ωB97X-D3(BJ) run on gaseous VH(NHMe)3, name: hydridotris(methylamido)vanadium finished: Hirshfeld spin population on each methylamido ligand = -0.01